Formula & Space group & Case & Theory & Remark & Result \\
\hline
magnesium orthovanadate (Mg$_{3}$V$_{2}$O$_{8}$) & Cmce & ruthenium at the vanadium position, on 1 of 4 sublattice sites & PBEsol & - & net spin magnetization integrated over the cell 1 Bohr magnetons; largest single-site spin moment (m$_{max}$) 0.465 Bohr magnetons \\
In2Ga5As6Sb & Cm & neutral H interstitial, 42-atom cell & PBEsol & doubtful & net spin magnetization integrated over the cell 0.340 Bohr magnetons; largest single-site spin moment (m$_{max}$) 0.016 Bohr magnetons \\
MgMn$_{2}$Rh$_{3}$ & P4/mmm & cadmium at the magnesium position, on 1 of 4 sublattice sites & HSE06 & doubtful & net spin magnetization integrated over the cell 37.6 Bohr magnetons \\
CsCd$_{4}$P$_{3}$ & P4/mmm & germanium at the phosphorus position (4-fold site), on 1 of 12 sublattice sites & HSE06 & doubtful & net spin magnetization integrated over the cell 1 Bohr magnetons \\